{"compound": "Sc", "space_group": "Fm-3m", "method": "PBE", "DOS within ~0.2 eV of E_F [states/eV per atom]": 1.991, "Fermi velocity averaged over the Fermi surface [10⁵ m/s]": 2.624}
{"compound": "HfZrTiN₃ (hafnium zirconium titanium nitride)", "space_group": "#44", "method": "r2SCAN+SOC", "DOS within ~0.2 eV of E_F [states/eV per atom]": 0.386}
{"compound": "intermetallic Zr₂PdZn", "space_group": "#123", "system": "(110) slab, thickness t = 9.5 Å", "method": "PBEsol", "DOS within ~0.2 eV of E_F [states/eV per atom]": 1.234}
{"compound": "W", "system": "(110) film, about 11 Å thick, with Au for the outermost W", "method": "RPBE", "DOS within ~0.2 eV of E_F [states/eV per atom]": 0.707}